Computed values

Calculations on KAgF5(1 0 0) surface in C2/m, no. 12 (4.2 Å thick film) with mBEEF (remark: doubtful: it includes the strain energy of another functional's geometry) yield a surface energy of 0.15 J/m². Calculations on a neutral vacancy on the nickel sublattice (V_Ni) (site 8 of 8) in gamma-Ni31Si12 (43-atom supercell) with LDA (VWN) yield a density of states within about 0.4 eV of the Fermi level of 0.689 states/eV per atom. With DFT (r2SCAN), we obtain for Sr2SnS3(1 1 0) surface in C2/c, no. 15 (10.8 Å thick film) (remark: doubtful: it includes the strain energy of another functional's geometry) a surface energy of 0.61 J/m². With DFT (LDA), we obtain for a neutral gold antisite on the tin site (Au_Sn) (site 2 of 5) in PdAu3Cu3Sn5 in Cm, no. 8 (relative to the pure elements, supercell of 36 atoms) (remark: doubtful: it includes the strain energy of another functional's geometry) a defect formation energy of 1.16 eV. With hybrid DFT (HSE06), we obtain for Au5Ag in Cmmm, no. 65 (remark: doubtful) a density of states within about 0.4 eV of the Fermi level of 0.221 states/eV per atom. With CHGNet 0.3.0 (machine-learned potential), we obtain for Mg7AlPt4 in C2 (middle pair) (remark: doubtful: the cell, or its vacuum, may be too small for this result) an interaction energy of the pair (negative for attraction) of 0.025 eV. Calculations on 3R beta-CuCNS in R3m with PBEsol0 yield a calculated widest gap near the Fermi level of 4.096 eV and a calculated gap between filled and empty levels of 4.096 eV. In experiments on CuCNS (R3m), the optical gap is 3.6 eV (β, p-type, absorption edge at 345 nm, diffuse reflectance). Calculations on the (100) surface of Nb2Rh5Pt5 in C2/m (10.4 Å film) with DFT (r2SCAN) yield a surface energy of 2.38 J/m².